RPBE//rev-vdW-DF2 gives a SiHI2 adsorbate on Si-terminated NbSi2(10-12) bearing 6.5 Br atoms nm⁻² (slab area 1.53 × 10⁻¹⁴ cm² per cell) (remark: the same calculation in rev-vdW-DF2 missed its lab check on clean surfaces; the surface itself rearranges; the layer rearranges into a higher form than its reference, and a lower one may exist; an adsorbed state may be short-lived) a change in adsorption energy from the clean surface (positive if weaker) of 1.71 eV.